Calculated properties

S3SnTl2 in Pnma / r²SCAN+rVV10 / bulk modulus K 28 GPa
Sc3TiN4 in Cmmm / r2SCAN / bulk modulus K 234 GPa
Li2BeSiO4 in I-4 / r²SCAN+rVV10 / bulk modulus K 121 GPa
NiPd2Cu5 in I4/mmm / r2SCAN / bulk modulus K 176 GPa
W3Mn2B4 in Imm2 / r2SCAN / bulk modulus K 256 GPa
Cl4CrO2W in C2/m / r²SCAN+U+rVV10 / bulk modulus K 45 GPa
C3NbTa2 in Immm / r2SCAN / bulk modulus K 330 GPa
Fe4Al5 in I4/mmm / r2SCAN / bulk modulus K 134 GPa
AsGa2Ni3 in Pnma / r2SCAN / bulk modulus K 141 GPa
CoMgO2 in P3m1 / r²SCAN+U / bulk modulus K 133 GPa
CoZn in Pnma / PBEsol / bulk modulus K 169 GPa
Sc2Co3Ru in R-3m, no spin / r2SCAN / bulk modulus K 183 GPa
BeMn3O4 in P-43m / r²SCAN+U / bulk modulus K 138 GPa
Al2HfSiTa2Zr2 in Cmcm / r2SCAN / bulk modulus K 147 GPa
Pb6Se5 in C2/m / r²SCAN+rVV10 / bulk modulus K 41 GPa
HfSe in P6_3/mmc / r²SCAN+rVV10 / bulk modulus K 129 GPa
PbRb2Sn in C2/c / r²SCAN+rVV10 / bulk modulus K 13 GPa
Cl6FeW in P-31m / r²SCAN+U+rVV10 / bulk modulus K 16 GPa
ClI2Sb in P-1 / r²SCAN+rVV10 / bulk modulus K 8 GPa
MgAl4V3B4O16 in Pm / r²SCAN+U / bulk modulus K 187 GPa
NZr3 in P6_322 / r2SCAN / bulk modulus K 142 GPa
ZrMoN2 in Pnma / r2SCAN / bulk modulus K 291 GPa
Mo8N12Ni3 in R-3 / r2SCAN / bulk modulus K 304 GPa
Cu3FeGaRh3O9 in P3m1 / r²SCAN+U+rVV10 / bulk modulus K 197 GPa